Task: estimate the HSE06 result for stannite silver zinc tin sulfide.
Answer: computed smallest direct gap 1.443 eV

Task: estimate the r²SCAN result for BiMoN₃ (space group No. 63).
Answer: computed smallest direct gap 1.226 eV

Task: estimate the SCAN result for GeSi (space group No. 12).
Answer: computed smallest direct gap 1.087 eV

As measured, unstrained CaIn2S4 (Fd-3m) has an optical gap of 2.03 eV (powder, direct, hydrothermal microspheres, UV-Vis DRS Tauc plot).
Q: What does DD-RSH-CAM give for CaIn2S4 (space group Cccm) (on the lattice of CaGa2S4)?
A: The computed smallest direct gap is 3.495 eV.

Q: What does revPBE0+SOC give for Al₄GaN₅ (space group No. 71) (ε_biax = -3.6% in the (001) plane)?
A: The computed smallest direct gap is 5.264 eV.

Q: What does HSE06 give for O₂RbSc (space group No. 122) (cell parameters taken from RbAlO₂)?
A: The computed smallest direct gap is 5.966 eV.

Task: estimate the HSE06 result for Ge₂MgP₄Zn (space group No. 82).
Answer: computed smallest direct gap 2.091 eV

Task: estimate the evGW0@PBEsol result for copper(I) nitrate (space group No. 167).
Answer: computed smallest direct gap 1.887 eV